Simulation summary

## triclinic Bi<sub>4</sub>MgO<sub>28</sub>P<sub>8</sub> [#1]
DFT-r2SCAN results
mean Bader basin volume (Bi): 16.7 Å³
mean Bader basin volume (Mg): 5.0 Å³
mean Bader basin volume (P): 2.9 Å³
mean Bader basin volume (O): 16.7 Å³

## orthorhombic AuGaMgPd [#47]
DFT-r2SCAN results
electrons per atom (filled shells, Ga 4p): 2.6
band centre from the Fermi level (filled shells, Ga 4p): -3.85 eV

## rhombohedral Te<sub>2</sub>V [#160]
r2SCAN+rVV10 results
mean Bader basin volume (V): 11.6 Å³
mean Bader basin volume (Te): 33.3 Å³

## BaErAgS3 [C2/m]
DFT-r2SCAN results
shear modulus: 30.8 GPa
Young's modulus: 79.4 GPa
Poisson ratio: 0.29
density: 5.76 g/cm³
hydrostatic bulk modulus: 62.5 GPa
universal anisotropy index: 0.17

## FePd12Cu3 [P4/mmm]
DFT-r2SCAN results
shear modulus: 55.5 GPa
Young's modulus: 151 GPa
Poisson ratio: 0.36
density: 11.1 g/cm³
hydrostatic bulk modulus: 179 GPa
universal anisotropy index: 1.2

## trigonal AcNpO<sub>6</sub>Y [#163]
r2SCAN+U results
formation energy: -3.50 eV per atom

## MnFe7 [I4/mmm]
DFT-r2SCAN results
mean Bader basin volume (Mn): 11.8 Å³
mean Bader basin volume (Fe): 12.2 Å³

## Na2CuCl4 [C2/m]
DFT-r2SCAN results
volume: 23.8 Å³ per atom